Computed values

At the LC-ωPBE-D3(BJ)/SMD//B3LYP-D4 with no outer waters level, the aqueous conversion of [TaO(C7H4O3)(OH)2(H2O)]⁻ (distorted octahedral, singlet, ligand bound by 1 carboxyl O and 1 phenolic O) to [TaO(C7H4O3)(OH)2]⁻ (square pyramidal, singlet, ligand bound by 1 carboxyl O and 1 phenolic O) (balanced by liquid water; ligand, in any protonation state: salicylate) (remark: not checked against measurements) shows a Gibbs energy change under standard-state conditions at 25 °C of 4.9 kJ/mol. At the PBE0-D3(BJ) on r2SCAN+rVV10 geometries level, the reaction B-O + HCl → B-Cl + H-O of one molecule with one B-O bond in borosilicate glass with four B to 15 Si (modelled as Si30B8O72) (at one 1.36 Å bond picked as typical, with the attacked B bonded to 3 O, and the leaving O to 1 B and 1 Si at an angle of 143° to the bond) (remark: the glass is a bond-switching model) shows a theoretical gamma-point energy gap of the simulation cell before exposure to the molecule of 8.25 eV, a theoretical Γ-point band gap of the supercell in the pre-reaction complex of 7.95 eV and a theoretical Γ-point band gap of the product supercell of 7.76 eV. At the r2SCAN molecular dynamics level, one impact of a neutral 25 eV Ar atom on hydrogen-terminated Si₀.₅Ge₀.₅ (100) in the 2×1 reconstruction with singly capped dimer atoms (incident along the surface normal, aim point 0.1 Å from the topmost Si, trajectory 0.50 Å from H (1.4 Å above the top) and 0.10 Å from a top Si, T = 0 K, at peak force on the projectile) (remark: one trajectory, not a mean) shows a F_projectile of 29.1 eV/Å, a distance from the impinging particle to its closest silicon neighbor of 1.59 Å, a depth of the incident particle beneath the highest host atom (negative when above) of -1.21 Å and a projectile kinetic energy Ek of 7.73 eV. At the r2SCAN+rVV10 level, a ferroelectric o-phase (Pca21) Hf₀.₅Zr₀.₅O₂ (001) layer between two grounded Mo (110) contacts (8 cation planes thick, ordered alloy, bcc Mo strained to fit the film, abrupt single-domain model, polarization counted from cubic fluorite, with Zn in place of all the outermost cations and 1 O removed for each outermost cation at its top interface, polarized toward the top interface, at the interface that the polarization points away from) (remark: not checked against measurements; the film became distorted at an interface) shows an interfacial separation (outermost film cations to first electrode plane) of 2.79 Å, a buckling of the first electrode layer of 0.28 Å, a Bader charge per unit area of the electrode half nearer the interface of 3.15 e/nm², a mean O Bader charge (outermost O sites of the film) of -1.25 e and a greatest out-of-plane protrusion of the film's O atoms past its interfacial cation layer of 1.48 Å.